Simulation summary

TASK predicts that interstitial O near the SiO2/Si0.75Ge0.25(001) interface, with the Si0.75Ge0.25 strained to Si (d = 0.8 Å from interface 2 into Si0.75Ge0.25, q = 0: 2 Si neighbours, q = -2: 2 Si neighbours) (remark: one site in one model; one charge is only metastable; its rebonding leaves an atom further out short of a bond; the same calculation in HSE06 missed its lab check) has a (0/-1) charge transition level above the VBM of Si0.75Ge0.25 of 4.65 eV and a (0/-2) charge transition level above the VBM of Si0.75Ge0.25 of 2.47 eV.